CeCrN2 (Pnma, No. 62) by DFT (PBEsol) → net moment 0.0 μB per atom
orthorhombic Ti$_{6}$Ge$_{5}$ (No. 72) by DFT (r2SCAN) → net moment 0.0 μB per atom
tetragonal AgZn$_{2}$InSe$_{4}$ (No. 121) by r²SCAN+rVV10 → net moment 0.0 μB per atom
cubic scandium monotelluride (ScTe) (No. 225) by DFT (r2SCAN) → net moment 0.0 μB per atom
B20 RuGe (No. 198) by hybrid DFT (HSE06) → net moment 0.0 μB per atom
tetragonal V$_{3}$W$_{2}$ (No. 136) by DFT (r2SCAN) → net moment 0.0 μB per atom
monoclinic Ni$_{2}$MnTe$_{3}$ (No. 11) by DFT (r2SCAN) (remark: the magnetic order is undecided) → net moment 0.0 μB per atom
orthorhombic CeHfNi$_{2}$ (No. 38) by DFT (r2SCAN) → net moment 0.0 μB per atom